Formula  Space group  System  Method  Cleavage energy E_cl [J/m^2]
InGaSeTe  P63mc  two-dimensional crystal, 3-layer  HSE06+D3  0.20
W3Mo2S5Se5  Cm  two-dimensional crystal, 1 monolayer  r2SCAN+D3(BJ)  0.45